Relaxed structures from a DFT study of interstitial H near the interface of Si3N4 on the polar faces of GaN

They can include metastable forms and reference structures, such as a clean host or a free molecule. Learned potentials proposed many of the starting structures, and made any amorphous part.

A periodic cell (Ga75H22N146Si50, charge -1), relaxed in r2SCAN:
293
Lattice="11.4786 0 0 -0.4415 11.4701 0 -0.2932 -0.2245 23.9293" pbc="T T T"
H 7.237 10.307 0.017
N 10.158 1.228 0.441
N 0.03 6.624 0.542
N 9.181 4.4 0.682
N 1.684 0.43 0.837
N 6.991 1.964 0.793
N 3.836 2.712 0.833
N 0.759 3.562 0.832
N 6.13 4.978 0.757
N 2.165 8.855 0.823
N 10.536 9.633 0.775
N 4.303 11.09 0.779
N 3.055 5.775 0.857
N 8.301 7.354 0.92
N 5.263 8.077 0.884
N 7.415 10.403 1.006
Ga 8.737 2.496 1.244
Ga 10.132 7.837 1.34
Ga 9.23 10.971 1.31
Ga 6.527 0.273 1.443
Ga 3.371 0.9 1.447
Ga 0.4 1.676 1.354
Ga 5.689 3.171 1.401
Ga 10.948 4.872 1.413
Ga 4.751 6.259 1.404
Ga 1.781 7.027 1.358
Ga 0.839 10.18 1.378
Ga 2.581 4.084 1.456
Ga 7.843 5.558 1.452
Ga 3.915 9.337 1.484
Ga 6.997 8.614 1.55
N 0.353 1.742 3.33
N 8.793 2.506 3.263
N 10.964 4.833 3.332
N 1.69 7.09 3.343
N 10.103 7.848 3.302
N 9.218 10.938 3.29
N 6.532 0.198 3.395
N 3.472 0.949 3.397
N 5.652 3.262 3.361
N 2.568 4.004 3.398
N 7.872 5.551 3.372
N 4.813 6.318 3.374
N 3.907 9.364 3.402
N 0.812 10.123 3.352
N 7 8.614 3.454
Ga 1.679 0.451 3.982
Ga 10.088 1.238 3.986
Ga 7.01 1.998 3.956
Ga 3.899 2.736 4.021
Ga 0.801 3.511 3.991
Ga 9.208 4.269 3.977
Ga 6.099 5.032 4.015
Ga 3.023 5.808 3.977
Ga -0.055 6.604 4.009
Ga 8.349 7.337 4.011
Ga 2.119 8.863 4.015
Ga 10.528 9.648 3.97
Ga 7.454 10.428 4.002
Ga 4.342 11.158 4.048
Ga 5.227 8.084 4.051
N 10.088 1.227 5.946
N 7.003 1.99 5.925
N 0.806 3.516 5.944
N 9.211 4.278 5.926
N 3.02 5.809 5.938
N 8.34 7.348 5.95
N 10.526 9.651 5.926
N 1.686 0.462 5.951
N 3.9 2.748 5.969
N 6.112 5.037 5.955
N -0.07 6.587 5.953
N 5.225 8.098 5.981
N 2.128 8.879 5.96
N 7.451 10.416 5.952
N 4.342 11.163 5.987
Ga 6.556 0.211 6.599
Ga 3.447 0.97 6.615
Ga 0.376 1.737 6.616
Ga 8.759 2.496 6.583
Ga 5.671 3.249 6.591
Ga 2.575 4.028 6.597
Ga 10.976 4.793 6.587
Ga 7.881 5.558 6.563
Ga 4.781 6.305 6.6
Ga 1.709 7.089 6.588
Ga 10.1 7.883 6.599
Ga 7 8.627 6.578
Ga 3.894 9.375 6.606
Ga 0.807 10.156 6.617
Ga 9.213 10.914 6.607
N 8.754 2.503 8.531
N 5.665 3.245 8.538
N 10.987 4.798 8.533
N 7.877 5.573 8.496
N 4.785 6.297 8.543
N 1.713 7.092 8.523
N 10.105 7.913 8.543
N 6.991 8.631 8.517
N 3.893 9.363 8.536
N 6.544 0.197 8.557
N 3.451 0.975 8.562
N 0.382 1.74 8.58
N 2.575 4.025 8.551
N 0.817 10.159 8.58
N 9.212 10.914 8.561
Ga 9.201 4.307 9.129
Ga -0.058 6.609 9.138
Ga 8.332 7.362 9.128
Ga 10.083 1.232 9.191
Ga 6.988 1.983 9.189
Ga 3.896 2.757 9.218
Ga 0.829 3.524 9.238
Ga 6.125 5.026 9.161
Ga 3.009 5.808 9.201
Ga 5.226 8.093 9.155
Ga 2.138 8.865 9.217
Ga 7.443 10.4 9.189
Ga 4.312 11.141 9.183
Ga 1.709 0.46 9.266
Ga 10.548 9.689 9.287
N 9.193 4.344 11.048
N -0.067 6.643 11.05
N 8.342 7.385 11.039
N 10.06 1.247 11.126
N 6.139 4.993 11.105
N 3.001 5.809 11.14
N 5.234 8.06 11.084
N 2.148 8.837 11.148
N 4.27 11.092 11.114
N 1.726 0.472 11.226
N 6.988 1.962 11.151
N 3.897 2.767 11.169
N 0.822 3.542 11.228
N 7.431 10.394 11.151
N 10.564 9.757 11.307
Ga 6.473 0.15 11.71
Ga 8.77 2.566 11.695
Ga 10.955 4.88 11.656
Ga 7.868 5.629 11.723
Ga 4.791 6.262 11.713
Ga 10.095 7.913 11.737
Ga 6.987 8.589 11.716
Ga 0.351 1.724 11.841
Ga 5.668 3.225 11.782
Ga 1.673 7.072 11.817
Ga 3.908 9.285 11.82
Ga 3.495 0.968 11.865
Ga 2.599 4.062 11.921
Ga 9.13 11.001 11.869
Ga 0.969 10.151 11.988
H 0.215 1.523 13.374
N 6.105 -0.039 13.534
H 3.872 1.173 13.45
N 8.939 2.937 13.545
N 10.782 5.193 13.585
N 8.074 5.761 13.639
N 5.011 6.096 13.602
N 9.971 7.817 13.63
N 6.965 8.271 13.601
N 1.357 7.156 13.704
N 2.945 4.263 13.795
N 4.027 8.674 13.768
N 1.725 10.029 13.784
N 9.024 -0.029 13.928
N 5.578 3.134 13.853
H -0.021 4.533 14.005
H 6.546 3.374 14.094
Si 9.145 4.556 14.084
Si 8.381 7.409 14.155
Si 5.452 7.62 14.203
H 4.221 9.605 14.161
Si 4.553 4.641 14.347
Si -0.238 6.84 14.267
Si 5.551 1.292 14.543
H 0.45 2.634 14.452
H 9.317 10.938 14.478
Si 2.186 8.423 14.551
Si 6.952 11.155 14.613
Si 8.822 1.695 14.705
N 0.546 3.379 15.148
Si 0.903 10.453 15.214
N 7.236 1.354 15.258
Si 2.172 3.878 15.264
H 0.799 8.755 15.357
N 1.5 0.736 15.468
N 10.681 10.575 15.701
N 3.348 2.692 15.838
N 9.196 4.29 15.75
N 4.643 0.42 15.899
N 10.097 1.797 15.889
N 5.69 7.63 15.915
N 8.468 7.844 15.863
N 6.593 10.157 15.93
N -0.422 6.719 16.016
N 4.699 4.795 16.08
Si -0.093 0.752 16.237
Si 10.61 3.419 16.17
N 2.813 8.057 16.209
Si 2.976 1.12 16.264
H 9.055 5.087 16.358
N 1.952 5.231 16.395
Si 7.036 8.569 16.442
Si 9.815 7.575 16.898
Si 4.376 7.917 16.914
Si 5.27 10.845 16.915
H 6.403 2.027 17.047
Si 4.515 3.298 16.967
N 1.38 10.174 17.021
Si 0.494 5.717 17.149
Si 3.452 5.372 17.197
Si -0.299 10.195 17.328
N 11.065 4.172 17.615
Si 2.536 9.18 17.633
N 4.285 9.558 17.577
N 5.686 2.33 17.712
H 6.807 6.035 17.843
N 2.579 1.346 17.921
N 10.362 8.892 17.948
N -0.167 0.313 17.994
N 9.396 6.427 18.095
N 4.079 6.667 18.106
N 6.869 0.104 18.174
N 3.494 3.979 18.193
N 7.101 8.745 18.158
H 2.077 0.582 18.344
N 0.612 6.708 18.593
H 8.731 2.118 18.651
Si 7.927 5.979 18.794
Si 2.659 2.715 18.927
Si 7.381 10.339 18.879
Si 5.924 1.252 19.141
N 9.621 2.185 19.139
Si 10.055 3.862 19.05
N 8.349 4.41 19.332
Si 10.358 0.665 19.402
Si 10.568 6.492 19.372
N 2.125 8.818 19.369
N 8.986 10.643 19.51
Si 10.127 9.275 19.641
Si 6.504 8.108 19.718
Si 4.278 6.257 19.823
Si 1.612 7.241 19.943
N 4.98 -0.076 19.957
N 1.286 3.008 19.963
N 3.789 2.293 20.132
N 10.918 4.954 20.08
N 5.43 4.884 20.172
N 2.569 5.833 20.281
N 7.5 6.844 20.253
N 9.906 7.752 20.323
N 4.899 7.903 20.282
N 6.64 9.738 20.318
N 6.392 2.457 20.363
Si 7.109 4.021 20.429
N 2.145 0.297 20.516
Si 1.119 4.633 20.608
N -0.023 9.869 20.612
Si 1.723 10.039 20.594
Si 4.889 3.351 20.749
Si 3.775 0.73 20.794
Si 4.784 9.721 20.803
Si 1.128 1.579 21.049
N 10.987 0.919 21.134
H -0.385 10.688 21.117
Si 8.696 7.359 21.468
H 0.171 8.215 21.524
N 0.708 7.348 21.57
N 3.145 9.861 21.691
Si 7.264 10.079 21.913
N 8.365 0.271 22.146
N 7.363 4.284 22.171
N 0.771 4.814 22.322
N 8.207 8.731 22.325
N 4.517 3.626 22.412
N 9.545 6.013 22.367
N 5.537 10.136 22.409
H 7.564 0.81 22.496
N 4.08 0.929 22.473
Si 9.805 1.246 22.487
N 1.672 2.286 22.536
N 10.118 3.021 22.52
H 5.498 6.112 22.559
Si -0.164 6.224 22.646
Si 8.967 4.384 22.832
Si 5.786 4.713 22.933
Si 3.426 2.396 23.039
Si 0.378 3.338 23.038
Si 4.056 10.818 22.956
H 1.931 8.629 23.73
H 10.17 9.392 23.683
H 7.955 7.287 23.838
H 5.009 7.91 23.794

A periodic cell (Ga75H22N146Si50, charge +1), relaxed in r2SCAN:
293
Lattice="11.4786 0 0 -0.4415 11.4701 0 -0.2932 -0.2245 23.9293" pbc="T T T"
H 7.243 10.301 0.025
N 10.155 1.228 0.449
N 0.028 6.625 0.546
N 9.179 4.4 0.69
N 1.681 0.43 0.847
N 6.989 1.963 0.8
N 3.834 2.71 0.842
N 0.757 3.562 0.841
N 6.125 4.977 0.764
N 2.162 8.855 0.831
N 10.534 9.633 0.785
N 4.298 11.089 0.784
N 3.052 5.773 0.868
N 8.299 7.352 0.927
N 5.26 8.076 0.892
N 7.413 10.401 1.014
Ga 8.734 2.496 1.251
Ga 10.129 7.836 1.344
Ga 9.228 10.97 1.317
Ga 6.524 0.271 1.446
Ga 0.398 1.676 1.361
Ga 5.687 3.169 1.406
Ga 10.946 4.872 1.42
Ga 4.748 6.259 1.41
Ga 1.779 7.027 1.361
Ga 0.837 10.18 1.385
Ga 3.368 0.898 1.456
Ga 2.578 4.082 1.464
Ga 7.84 5.557 1.457
Ga 3.913 9.335 1.489
Ga 6.994 8.611 1.556
N 0.351 1.739 3.343
N 8.793 2.501 3.274
N 10.964 4.829 3.343
N 1.688 7.088 3.35
N 10.101 7.844 3.309
N 9.216 10.936 3.3
N 6.529 0.194 3.401
N 3.469 0.945 3.409
N 5.65 3.258 3.369
N 2.565 3.999 3.41
N 7.87 5.547 3.379
N 4.812 6.315 3.383
N 3.906 9.361 3.41
N 0.811 10.121 3.363
N 6.998 8.61 3.462
Ga 1.677 0.448 3.984
Ga 10.087 1.234 3.99
Ga 7.007 1.993 3.953
Ga 3.898 2.732 4.022
Ga 0.798 3.507 3.996
Ga 9.205 4.266 3.976
Ga 6.098 5.028 4.015
Ga 3.021 5.806 3.974
Ga -0.056 6.601 4.009
Ga 8.347 7.332 4.011
Ga 2.119 8.859 4.014
Ga 10.526 9.643 3.968
Ga 7.451 10.424 4
Ga 4.341 11.153 4.05
Ga 5.225 8.08 4.052
N 7.003 1.984 5.93
N 9.21 4.273 5.933
N 3.02 5.805 5.944
N 10.524 9.643 5.934
N 1.683 0.455 5.97
N 10.09 1.221 5.966
N 3.901 2.74 5.977
N 0.806 3.507 5.963
N 6.111 5.03 5.96
N -0.069 6.583 5.96
N 8.339 7.342 5.956
N 5.223 8.093 5.99
N 2.128 8.872 5.967
N 7.45 10.411 5.957
N 4.341 11.155 5.998
Ga 6.557 0.206 6.592
Ga 3.45 0.963 6.607
Ga 0.376 1.729 6.617
Ga 8.755 2.493 6.575
Ga 5.672 3.243 6.585
Ga 2.58 4.025 6.584
Ga 10.972 4.792 6.576
Ga 7.878 5.552 6.557
Ga 4.782 6.298 6.592
Ga 1.71 7.083 6.585
Ga 10.098 7.875 6.594
Ga 7 8.621 6.57
Ga 3.892 9.367 6.606
Ga 0.805 10.141 6.605
Ga 9.21 10.903 6.598
N 8.75 2.498 8.537
N 5.664 3.236 8.542
N 10.983 4.798 8.536
N 7.877 5.563 8.499
N 4.788 6.287 8.544
N 1.716 7.084 8.533
N 10.105 7.904 8.549
N 6.994 8.623 8.518
N 6.547 0.192 8.56
N 3.454 0.965 8.572
N 0.386 1.727 8.635
N 2.585 4.022 8.551
N 3.89 9.354 8.55
N 0.814 10.135 8.586
N 9.209 10.899 8.569
Ga 9.197 4.303 9.123
Ga -0.056 6.608 9.132
Ga 8.33 7.351 9.116
Ga 5.232 8.08 9.136
Ga 1.732 0.413 9.234
Ga 10.051 1.216 9.157
Ga 6.983 1.977 9.184
Ga 3.9 2.75 9.211
Ga 0.838 3.551 9.186
Ga 6.126 5.017 9.153
Ga 3.018 5.805 9.193
Ga 2.137 8.85 9.218
Ga 7.435 10.389 9.183
Ga 4.324 11.134 9.172
Ga 10.542 9.672 9.278
N 9.196 4.336 11.05
N 8.343 7.373 11.033
N 10.053 1.231 11.144
N 6.139 4.981 11.107
N 3.005 5.8 11.142
N -0.059 6.635 11.054
N 5.242 8.045 11.074
N 4.273 11.092 11.111
N 6.994 1.958 11.157
N 3.894 2.752 11.169
N 0.833 3.548 11.24
N 2.144 8.83 11.179
N 7.424 10.391 11.156
N 1.721 0.413 11.27
N 10.553 9.739 11.32
Ga 0.376 1.724 11.459
Ga 6.473 0.153 11.718
Ga 8.759 2.573 11.702
Ga 10.943 4.884 11.656
Ga 7.865 5.623 11.717
Ga 4.798 6.252 11.705
Ga 10.086 7.889 11.733
Ga 6.994 8.579 11.703
Ga 5.668 3.217 11.776
Ga 1.676 7.046 11.819
Ga 3.932 9.279 11.754
Ga 3.505 0.963 11.87
Ga 2.628 4.059 11.929
Ga 9.115 10.968 11.877
Ga 0.921 10.071 12.023
H 3.698 1.101 13.446
H 11.254 1.261 13.378
N 6.102 0.005 13.55
N 8.993 2.931 13.551
N 10.796 5.2 13.585
N 8.084 5.763 13.632
N 5.013 6.098 13.6
N 9.994 7.816 13.629
N 6.983 8.274 13.591
H 0.47 1.103 13.658
N 1.401 7.121 13.739
N 4.056 8.678 13.744
N 2.953 4.273 13.799
N 9.03 -0.02 13.937
N 5.578 3.127 13.869
H -0.008 4.539 14.001
N 1.556 9.805 13.965
H 6.548 3.383 14.092
Si 9.159 4.566 14.084
H 4.259 9.614 14.131
Si 8.398 7.412 14.154
Si 5.494 7.606 14.198
Si -0.219 6.838 14.271
Si 4.559 4.647 14.36
H 0.455 2.652 14.491
Si 2.384 8.325 14.487
H 9.314 10.942 14.497
Si 5.611 1.329 14.594
Si 6.957 11.162 14.62
Si 8.836 1.708 14.726
N 0.551 3.409 15.149
N 7.263 1.367 15.287
Si 2.181 3.911 15.272
Si 0.89 10.574 15.271
N 1.506 0.798 15.479
N 9.199 4.311 15.749
N 10.667 10.629 15.696
N 3.361 2.73 15.843
N 4.655 0.452 15.902
N 10.111 1.826 15.906
N 5.691 7.641 15.906
N 8.466 7.849 15.859
N 6.587 10.164 15.927
N -0.39 6.782 16.017
N 4.704 4.823 16.089
Si 10.612 3.454 16.184
N 2.8 8.036 16.173
Si -0.113 0.784 16.316
Si 3.017 1.167 16.271
H 9.024 5.094 16.366
N 1.951 5.254 16.396
Si 7.036 8.577 16.448
Si 9.8 7.572 16.906
Si 4.374 7.917 16.905
N 1.294 10.031 16.907
Si 5.271 10.855 16.926
Si 4.532 3.33 16.984
H 6.429 2.062 17.079
Si 3.444 5.386 17.209
Si 0.499 5.748 17.16
Si -0.362 10.179 17.319
N 4.247 9.568 17.531
N 11.077 4.2 17.618
Si 2.513 9.158 17.615
N 5.688 2.351 17.722
H 6.811 6.03 17.839
N 2.576 1.342 17.914
N -0.145 0.3 18.02
N 10.301 8.899 17.951
N 9.395 6.418 18.092
N 4.062 6.689 18.104
N 6.848 0.111 18.176
N 3.485 3.99 18.195
N 7.082 8.757 18.157
H 2.073 0.587 18.352
N 0.603 6.739 18.593
H 8.717 2.13 18.711
Si 7.923 5.976 18.8
Si 2.665 2.717 18.936
Si 7.366 10.35 18.888
N 9.646 2.193 19.119
Si 10.059 3.874 19.06
Si 5.901 1.263 19.159
N 8.353 4.41 19.341
N 2.104 8.839 19.341
Si 10.356 0.672 19.437
Si 10.565 6.499 19.379
N 8.975 10.66 19.509
Si 6.5 8.113 19.726
Si 10.104 9.282 19.658
Si 4.276 6.264 19.833
Si 1.603 7.256 19.95
N 4.971 -0.084 19.953
N 1.298 3.014 19.969
N 3.821 2.278 20.105
N 10.929 4.965 20.08
N 5.425 4.887 20.166
N 2.564 5.847 20.275
N 7.495 6.847 20.251
N 9.894 7.755 20.325
N 4.891 7.911 20.277
N 6.636 9.742 20.323
N 6.4 2.459 20.373
Si 7.113 4.024 20.443
N 2.138 0.308 20.506
Si 1.125 4.641 20.619
N -0.032 9.877 20.605
Si 1.714 10.053 20.592
Si 3.772 0.724 20.799
Si 4.892 3.353 20.756
Si 4.777 9.722 20.811
N 10.985 0.923 21.144
Si 1.126 1.585 21.061
H -0.391 10.689 21.124
Si 8.689 7.358 21.478
H 0.162 8.221 21.526
N 0.702 7.357 21.566
N 3.132 9.866 21.683
Si 7.256 10.083 21.924
N 8.36 0.275 22.151
N 7.358 4.292 22.179
N 0.772 4.819 22.327
N 8.201 8.735 22.326
N 4.509 3.627 22.412
N 9.544 6.014 22.367
N 5.525 10.136 22.41
H 7.557 0.816 22.496
N 4.073 0.931 22.474
Si 9.798 1.25 22.508
N 1.671 2.289 22.542
N 10.116 3.024 22.524
H 5.487 6.112 22.562
Si -0.166 6.227 22.653
Si 8.964 4.386 22.842
Si 5.779 4.715 22.943
Si 3.423 2.397 23.05
Si 0.376 3.342 23.047
Si 4.047 10.819 22.964
H 1.927 8.629 23.738
H 10.17 9.394 23.692
H 7.95 7.282 23.846
H 5.006 7.907 23.801

A periodic cell (Ga75H22N146Si50, charge -1), relaxed in r2SCAN:
293
Lattice="11.4786 0 0 -0.4415 11.4701 0 -0.2932 -0.2245 23.9293" pbc="T T T"
H 7.244 10.314 0.023
N 10.159 1.234 0.447
N 0.031 6.632 0.544
N 9.18 4.406 0.686
N 1.685 0.436 0.837
N 6.991 1.969 0.793
N 3.837 2.717 0.839
N 0.76 3.569 0.837
N 6.13 4.984 0.761
N 2.167 8.862 0.828
N 10.538 9.64 0.781
N 4.301 11.095 0.783
N 3.057 5.781 0.858
N 8.302 7.361 0.925
N 5.264 8.084 0.891
N 7.417 10.41 1.012
Ga 8.735 2.502 1.256
Ga 10.133 7.845 1.348
Ga 9.232 10.977 1.321
Ga 0.403 1.682 1.362
Ga 5.691 3.175 1.409
Ga 10.948 4.878 1.419
Ga 4.752 6.266 1.413
Ga 1.784 7.034 1.363
Ga 0.841 10.188 1.387
Ga 6.527 0.279 1.452
Ga 3.371 0.905 1.457
Ga 2.583 4.092 1.464
Ga 7.844 5.565 1.458
Ga 3.916 9.343 1.495
Ga 6.997 8.621 1.559
N 0.357 1.749 3.334
N 8.796 2.511 3.267
N 10.967 4.84 3.336
N 1.695 7.099 3.345
N 10.106 7.855 3.307
N 9.221 10.946 3.296
N 6.533 0.205 3.402
N 3.474 0.955 3.403
N 5.656 3.268 3.367
N 2.572 4.011 3.404
N 7.874 5.557 3.376
N 4.816 6.326 3.38
N 3.91 9.372 3.411
N 0.816 10.132 3.358
N 7.002 8.622 3.46
Ga 1.683 0.459 3.994
Ga 10.093 1.246 3.995
Ga 7.014 2.004 3.968
Ga 3.903 2.742 4.03
Ga 0.805 3.517 4
Ga 9.21 4.275 3.983
Ga 6.102 5.038 4.023
Ga 3.025 5.817 3.985
Ga -0.049 6.611 4.013
Ga 8.351 7.343 4.016
Ga 2.122 8.871 4.025
Ga 10.532 9.656 3.979
Ga 7.457 10.436 4.011
Ga 5.23 8.092 4.061
Ga 4.344 11.166 4.062
N 7.012 1.998 5.933
N 0.813 3.522 5.949
N 9.214 4.284 5.928
N 3.025 5.821 5.943
N 10.531 9.66 5.933
N 1.69 0.47 5.957
N 10.097 1.237 5.951
N 3.907 2.752 5.975
N 6.116 5.043 5.961
N -0.061 6.595 5.952
N 8.342 7.354 5.951
N 5.229 8.108 5.991
N 2.132 8.888 5.968
N 7.457 10.426 5.958
N 4.344 11.172 6.002
Ga 6.563 0.22 6.609
Ga 3.445 0.978 6.634
Ga 0.383 1.743 6.635
Ga 8.77 2.501 6.599
Ga 5.676 3.253 6.601
Ga 2.583 4.037 6.599
Ga 10.979 4.802 6.588
Ga 7.887 5.562 6.568
Ga 4.786 6.312 6.607
Ga 1.714 7.099 6.599
Ga 10.104 7.886 6.596
Ga 7.007 8.637 6.583
Ga 3.895 9.383 6.622
Ga 0.812 10.167 6.63
Ga 9.22 10.928 6.618
N 8.77 2.507 8.544
N 5.675 3.249 8.547
N 2.593 4.039 8.544
N 10.988 4.81 8.526
N 7.882 5.577 8.5
N 4.794 6.307 8.548
N 1.72 7.107 8.537
N 10.108 7.908 8.533
N 7.002 8.643 8.521
N 6.552 0.207 8.565
N 3.445 0.983 8.583
N 0.398 1.747 8.592
N 3.894 9.372 8.556
N 0.822 10.17 8.588
N 9.223 10.931 8.566
Ga 9.211 4.311 9.137
Ga -0.053 6.612 9.14
Ga 8.338 7.366 9.125
Ga 10.111 1.246 9.241
Ga 7.005 1.991 9.203
Ga 3.9 2.767 9.223
Ga 0.84 3.538 9.237
Ga 6.132 5.031 9.163
Ga 3.016 5.816 9.207
Ga 5.239 8.101 9.151
Ga 2.131 8.881 9.239
Ga 7.458 10.415 9.198
Ga 4.319 11.159 9.186
Ga 1.7 0.467 9.329
Ga 10.548 9.683 9.267
N 8.343 7.387 11.037
N 9.201 4.353 11.059
N 6.147 5.002 11.108
N 3.021 5.832 11.147
N -0.06 6.661 11.056
N 5.252 8.069 11.084
N 4.291 11.111 11.119
N 10.088 1.268 11.163
N 6.997 1.974 11.165
N 3.902 2.78 11.178
N 0.851 3.62 11.177
N 2.143 8.854 11.194
N 7.449 10.406 11.161
N 1.736 0.45 11.287
N 10.553 9.729 11.255
Ga 10.97 4.888 11.647
Ga 6.495 0.163 11.721
Ga 8.795 2.565 11.712
Ga 7.877 5.633 11.72
Ga 4.806 6.271 11.709
Ga 10.094 7.916 11.724
Ga 7.007 8.607 11.711
Ga 3.491 0.985 11.848
Ga 5.676 3.235 11.783
Ga 1.676 7.071 11.818
Ga 3.93 9.301 11.761
Ga 2.594 4.077 11.92
Ga 9.173 11.023 11.855
Ga 0.906 10.149 12.019
Ga 0.396 1.862 12.131
H 0.077 0.436 13.341
H -0.509 11.086 13.343
N 6.08 -0.047 13.541
H 3.915 1.18 13.471
N 8.891 2.963 13.57
N 10.787 5.203 13.587
N 8.083 5.792 13.638
N 5.016 6.103 13.605
N 10.004 7.831 13.628
N 6.986 8.287 13.601
N 1.406 7.118 13.747
N 2.944 4.28 13.801
N 4.066 8.67 13.755
N 5.568 3.15 13.85
N 8.976 0.007 13.963
H -0.022 4.534 13.997
N 1.6 9.799 13.996
H 6.54 3.373 14.096
Si 9.139 4.577 14.087
Si 8.408 7.431 14.149
H 4.266 9.61 14.133
Si 5.501 7.607 14.199
Si 4.552 4.646 14.348
Si -0.217 6.837 14.263
H 0.426 2.684 14.366
Si 5.501 1.298 14.519
Si 2.393 8.323 14.494
H 9.271 10.97 14.493
Si 6.921 11.181 14.632
Si 8.781 1.715 14.723
N 0.535 3.374 15.147
N 7.184 1.376 15.27
Si 2.156 3.883 15.255
Si 0.873 10.571 15.263
N 1.486 0.782 15.517
N 10.649 10.61 15.723
N 3.349 2.711 15.841
N 9.203 4.333 15.754
N 4.614 0.417 15.904
N 10.057 1.822 15.924
N 5.697 7.632 15.915
N 8.473 7.867 15.862
N 6.567 10.164 15.935
N -0.388 6.787 16.02
N 4.701 4.81 16.085
Si 10.606 3.442 16.163
N 2.806 8.018 16.186
Si -0.137 0.785 16.281
Si 2.989 1.15 16.281
H 9.066 5.125 16.367
N 1.945 5.232 16.399
Si 7.035 8.584 16.443
Si 9.807 7.586 16.903
Si 4.377 7.907 16.91
N 1.288 10.018 16.919
Si 5.247 10.848 16.916
H 6.384 2.016 17.035
Si 4.523 3.314 16.969
Si 0.494 5.734 17.15
Si 3.443 5.373 17.198
Si -0.359 10.191 17.331
N 11.063 4.191 17.613
Si 2.51 9.147 17.609
N 4.247 9.553 17.551
N 5.678 2.33 17.71
H 6.804 6.039 17.84
N 2.577 1.336 17.935
N -0.153 0.312 18.024
N 10.31 8.901 17.967
N 9.393 6.43 18.091
N 4.065 6.672 18.107
N 6.849 0.103 18.177
N 3.491 3.98 18.196
N 7.087 8.754 18.16
H 2.012 0.604 18.34
H 8.744 2.122 18.638
N 0.603 6.726 18.594
Si 7.923 5.982 18.793
Si 2.66 2.716 18.934
Si 7.367 10.347 18.884
Si 10.055 3.871 19.048
Si 5.913 1.259 19.143
N 9.627 2.192 19.14
N 8.347 4.415 19.332
Si 10.353 0.674 19.43
Si 10.562 6.499 19.373
N 2.103 8.832 19.35
N 8.971 10.658 19.522
Si 6.497 8.112 19.721
Si 10.105 9.282 19.661
Si 4.272 6.261 19.825
Si 1.602 7.25 19.946
N 4.971 -0.075 19.956
N 1.284 3.013 19.966
N 3.792 2.294 20.134
N 10.917 4.962 20.079
N 5.424 4.889 20.171
N 2.562 5.842 20.279
N 7.494 6.848 20.251
N 9.898 7.754 20.33
N 4.89 7.909 20.278
N 6.632 9.741 20.323
N 6.389 2.462 20.363
Si 7.109 4.025 20.433
N 2.136 0.304 20.52
Si 1.114 4.639 20.611
N -0.033 9.875 20.619
Si 1.714 10.048 20.593
Si 3.769 0.732 20.798
Si 4.888 3.356 20.754
Si 4.776 9.726 20.807
N 10.983 0.925 21.147
Si 1.124 1.587 21.058
H -0.39 10.693 21.129
Si 8.688 7.358 21.475
H 0.166 8.222 21.528
N 0.704 7.356 21.57
N 3.135 9.864 21.687
Si 7.256 10.083 21.92
N 8.36 0.274 22.158
N 7.361 4.289 22.173
N 0.767 4.821 22.323
N 8.2 8.734 22.325
N 4.516 3.629 22.415
N 9.541 6.016 22.369
N 5.527 10.138 22.41
H 7.561 0.81 22.521
N 4.074 0.932 22.476
Si 9.8 1.251 22.506
N 1.671 2.294 22.54
N 10.116 3.027 22.525
H 5.496 6.114 22.56
Si -0.167 6.23 22.651
Si 8.965 4.388 22.839
Si 5.785 4.716 22.94
Si 3.425 2.4 23.047
Si 0.377 3.345 23.045
Si 4.049 10.822 22.963
H 1.934 8.638 23.736
H 10.174 9.402 23.689
H 7.955 7.294 23.844
H 5.008 7.918 23.801
